DFT results

crystal & case & theory & magnetization M [μB/atom] \\
\hline
Ir$_2$CoZn & slab model of the (110) surface, about 8 Å thick & PBEsol & 0.42 \\